DFT results

GaN, hydrogen interstitial next to oxygen at the nitrogen position (H_i–O_N), q = 0, point group Cs; PBEsol at r²SCAN's lattice; ⟨d(H–Ga)⟩ over 2 Ga neighbors of the defect H 1.719 angstrom; ⟨d(O–Ga)⟩ over 2 Ga neighbors of the defect O 1.931 angstrom